Calculated properties

According to rev-vdW-DF2, the band of the bend of SiH bonded to Ge and two Si (2 modes per cell) at the reacting site after the step GeH4(g) → GeH3* + H* (at two bonded surface atoms (bare Ge and bare Ge)) on otherwise H-passivated (110) surface of Si (in-plane cell area of 1.3 nm²) (remark: not checked against measurements; the product may have lower forms) has an infrared intensity (per cell, field normal to the surface) of 1.4 km/mol. At the rev-vdW-DF2//r2SCAN+rVV10 level, the reaction AlI* + F* + HI(g) → AlI2* + HF(g) at a top Al atom (originally bonded to 6 F) on 6-coordinate surface site on α-AlF₃(011̄2) (surface area of 1.92 nm² per cell) (remark: not checked against measurements; a state may be metastable) shows a reaction energy of the ligand's uptake of 1.08 eV. According to rev-vdW-DF2 + harmonic transition-state theory, H diffusion into the Mo(100) surface (θ_H = 1.3 atoms/nm², lowest subsurface minimum ≤ 2.15 Å deep → lowest minimum 2.15–4.3 Å deep, tunneling excluded) (remark: this method missed its lab check) has a log10 of the rate constant in s⁻¹ (200 °C) of 9.3, a log10 of the rate constant in s⁻¹ (300 °C) of 10.0 and a log10 of the rate constant in s⁻¹ (400 °C) of 10.5. At the harmonic transition-state theory on optB88-vdW//rev-vdW-DF2 level, the reaction Co(acac)2* → Co(acac)* + acac* on Si-terminated CoSi2(111) precovered with 16.1 Si per nm² (1.49 nm² cell, acac: acetylacetonate) (remark: the same calculation in rev-vdW-DF2 missed its lab check on clean surfaces' barriers; the barrier may be too high, as the path starts above the reactants' lowest state; the program warned about an electronic state; may be too fast, as any rise to the separated fragments isn't counted) shows a log10 of the forward rate constant in s⁻¹ (200 °C) of 3.4, a log10 of the forward rate constant in s⁻¹ (300 °C) of 5.2, a log10 of the forward rate constant in s⁻¹ (400 °C) of 6.5 and a log10 of the reaction probability per collision from the gas (300 °C) of 0.0. At the PBEsol ΔSCF on r2SCAN+rVV10 geometries level, a surface Zn atom (bonded to O and 2 F, and to O of the adsorbate; 0.9 Å below the adsorbate-free surface's top heavy atom) beside intact adsorbed MeOH on wurtzite ZnO(101̄0) fluorinated to 11.9 F/nm² (areal coverage of 0.75 per square nanometer) (remark: its lab check passed, but had no case like this; the surface is metastable, as it has a lower form; its calibration, in a metal, may not carry over) shows a core-level Zn 2p3/2 binding energy (from the vacuum level of the adsorbate-free surface, calibrated to one measured line) of 1027.67 eV. According to PBEsol ΔSCF on r2SCAN+rVV10 geometries, an N atom (bonded to 2 C and Hf; one of 3 alike) of intact adsorbed Hf(NMe2)4 on AlN(10-10), with one F on each top Al and one H on each top N (areal coverage of 1.08 per square nanometer) (remark: its lab check passed, but had no case like this) has a core-level N 1s binding energy (from the vacuum level of the adsorbate-free surface, calibrated to one measured line) of 403.74 eV and a core-level N 1s binding-energy shift (relative to the substrate's own line) of 0.23 eV. According to RPBE//r2SCAN+rVV10, the GaN(0001) surface precovered with 3/4 ML NH₂ and 1/4 ML NH₃ atop Ga, with 3.8 HF per nm² then adsorbed (surface area of 1.05 nm² per cell) (remark: the polar slab has an unscreened field) has a shift of the vacuum level from the unmodified surface (against the potential deep in the slab) of 0.24 eV. At the rev-vdW-DF2//r2SCAN+rVV10 level, the reaction O-H* + Si3H8 → O-SiH2(SiH3)* + SiH4 (first ligand exchange) on non-crystalline SiO₂ bearing 4.1 surface OH groups per nm² (in-plane supercell area of 1.45 nm²) (remark: r2SCAN+rVV10 missed its lab check on barriers; one patch of a glass that a learned potential made) shows an activation barrier (from the adsorbed state) of 1.81 eV, a transition-state energy (relative to the separated reactants) of 1.12 eV, a reverse barrier (from the adsorbed products) of 2.33 eV and an overall barrier (largest rise from any state to a later one, desorption included) of 1.81 eV. At the r2SCAN meta-GGA level, Hf-doped GaAs (F-43m, 3.4×10²⁰ cm⁻³, 1.56% of Ga sites substituted) (periodically doped with neutral impurities, r2SCAN cell parameters from before doping, excluding SOC) (remark: the same calculation in HSE06 missed its lab check; dopant states pin the Fermi level, so the carrier count is an estimate) shows a calculated change in the band gap on doping (between the host-like band edges) of 0.073 eV. At the optB88-vdW on rev-vdW-DF2 geometries level, an ordered monolayer of the alkyne C20H38 (R-C≡CH → RCC* + ½ H2, R = octadecyl) on unmodified silver (111) (5.56 molecules/nm², 2 per cell) (remark: this kind of calculation missed its lab check; such changes were mostly too negative; noisy by about 0.05 eV) shows a change in work function on coating of -1.58 eV. At the r2SCAN with HSE06 band edges level, antimony at the indium position (Sb_In) in InAl₃P₄ (P4̄3m, No. 215) (ordered phase of the alloy) (remark: a charge may not be stable; the host's gap may be too narrow) shows a transition level above valence band (0/-1) of 2.40 eV and a transition level below conduction band (0/-1) of 0.01 eV. According to r2SCAN meta-GGA, a tin substitutional paired with a nitrogen substitutional (Sn_Ge–N_Ge) in diamond-cubic Ge (Fd3̄m, No. 227) (at the measured lattice, charge +1, C3v symmetry, local vibrational mode: the highest of 2) has a share of the mode's kinetic energy (on the defect's N) of 0.93 and an angle of the motion from a ⟨111⟩ direction (for the defect's N) of 3 degrees. At the TASK on r2SCAN geometries level, cubic In₂O₃ (Ia-3) doped with 1.9×10²¹ cm⁻³ B (6.25% of the In sites) (neutral dopant in a periodic supercell, site coordinated by 6 O, undoped r2SCAN lattice parameters, site symmetry 1, without SOC) (remark: not checked against measurements; another form is close in energy, and other methods may prefer it) shows a shift of the valence band edge on doping (aligned at the host's cores) of 0.060 eV, a spectral weight kept by the valence band edge of 52 %, a share of the valence band edge on B of 0.0 %, a shift of the conduction band edge on doping (aligned at the host's cores) of 0.089 eV, a spectral weight kept by the conduction band edge of 90 % and a share of the conduction band edge on B of 0.7 %. According to r2SCAN ΔSCF, a Zn atom (with a share of the trapped electrons; neighbours O at 1.92, 2.03 and 2.25 Å; nearest metal Ga at 2.37 Å; 2.36 Å from the defect) at interstitial H (charge -1; as a hydroxyl; nearest metals Zn at 2.3 Å, Zn at 2.4 Å, Zn at 2.4 Å, Zn at 2.7 Å and Ga at 2.9 Å) in amorphous Ga-Zn oxide (Ga:Zn = 1:2) (remark: not checked against measurements; a learned potential made the glass; it may ionize in a larger cell; metals trap two of the electrons, and in HSE06 such forms are almost never as stable as charge +1; includes a lasting rearrangement of the glass; without the cell's charged background, about 0.2 eV higher per unit of positive charge) has a core-level Zn 2p binding-energy shift (relative to its element's mean in the defect-free film) of -0.16 eV. According to r2SCAN meta-GGA, an O atom (neighbours Ga at 1.86 Å (which has 4 O), Ga at 1.92 Å (5 O), In at 2.03 Å (5 O); 2.39 Å from the defect) at interstitial H (charge -1; as H on metal; nearest metals Ga at 1.6 Å, Ga at 2.1 Å, In at 2.9 Å, Ga at 3.0 Å and Ga at 3.0 Å) in amorphous oxide of In and Ga in the atomic ratio 1:5 (remark: not checked against measurements; a learned potential made the glass; usually not the lowest form at this charge; without the cell's charged background, about 0.2 eV higher per unit of positive charge; with the core hole its sign may differ) has an initial-state O 1s binding-energy shift (relative to its element's mean in the defect-free film) of -0.34 eV and an initial-state O 1s binding-energy shift (relative to the same atom without the defect) of -0.35 eV. According to G0W0@ωB97X-D3(BJ)//ωB97X-D3(BJ), gaseous RhCp2 (name: bis(cyclopentadienyl)rhodium) (remark: not checked against measurements) has a binding energy of occupied level 19 (counted from the highest, with levels of like energy grouped) of 26.8 eV.